We ran PW91 on the (11-20) surface of Fe2Ni2AsP (R-3m) (5.6 Å film) and found that its electron work function is 4.15 eV.
We ran DFT (PBE) on a (11-20) slab of trigonal N2TaW (P3m1) (7.7 Å thick film) and found that its electron work function is 3.67 eV.
We ran r2SCAN meta-GGA on a (10-11) slab of hexagonal Co6Ge6Zr (P6/mmm) (3.8 Å thick film) and found that its DOS near EF (about ±0.2 eV) is 0.846 states/eV per atom.
We ran DFT (PBEsol) on cubic Bi3Sr4 (I-43d) (remark: doubtful) and found that its DOS near EF (about ±0.4 eV) is 0.505 states/eV per atom.
We ran DFT (PBEsol) on tetragonal Al2CoMn2NiSi2 (P-4m2) (remark: doubtful: it includes the strain energy of another functional's geometry) and found that its energy relative to the composition-weighted average of MnCoAlSi and MnNiAlSi in their F-43m forms is -23.50 meV per atom.
We ran DFT-LDA on a (10-11) slab of MgO3Si ilmenite (7.8 Å thick film) and found that its E_vac − E_CBM is 2.47 eV.
When rhombohedral BiI6Sb (R-3) is calculated with HSE06 hybrid DFT (remark: doubtful: it includes the strain energy of another functional's geometry), the energy relative to the composition-weighted average of BiI3 and SbI3 in their R-3 forms is 0.546 meV per atom.
We ran GFN1-xTB (tight binding) on a W_i^0 center in hexagonal MoNbS8W2 (P-6m2) (calculated in a cell of 36 atoms) (remark: doubtful: the cells may differ in a second way, such as a distortion that only some of them made, so their differences needn't come from the stated change) and found that its DOS near EF (about ±0.4 eV) is 0.423 states/eV per atom.
When the (100) surface of cotunnite (PbCl2) (Pnma) (11.3 Å film) is calculated with DFT (PBEsol), the surface energy σ is 0.40 J m⁻².
When Cu2ScInW4O16 (C2) is calculated with HSE06 hybrid DFT, the calculated E_gap is 1.67 eV.
We ran DFT (PBE) on a 2D slab of Se8Sn3Zr and found that its formation enthalpy is -0.55 eV/atom.
We ran DFT (PBEsol) on a Hf_In center (next to 3 As and 1 P) in monoclinic AsGaInP (Cm) (12.5% Hf doping) and found that its lattice parameter a is 13.43 Å, its b-axis length is 4.050 Å, its lattice constant c is 7.133 Å, its ⟨d⟩ from the doped site to its 4 NNs is 2.556 Å and its volumetric strain based on volume per atom is 0.177 %.
When Ti4HfRuC2N4 (C2) is calculated with DFT (PBEsol) (remark: doubtful: it relaxed to a cell whose proportions differ from the given one's by over 8%), the volume is 9.9 Å³ per atom.
When a (001) slab of tetragonal Ge2W (I4/mmm) (12.3 Å thick film) is calculated with PET-OMat-S (machine-learned potential), the surface energy σ is 1.30 J m⁻².
When a W_Mo center (site 3 of 3) in trigonal Al2C4Mo3Ti3 (P3m1) (substitution level 1/12) is calculated with DFT (PBE), the DOS near EF (about ±0.4 eV) is 0.424 states/eV per atom.
Measurements on TiO2 (rutile, P42/mnm) find a mean surface energy of 2.2 J/m² (calorimetry). We ran r2SCAN meta-GGA on a (100) slab of O2Ti(B) (11.5 Å thick film) and found that its surface energy σ is 0.88 J m⁻².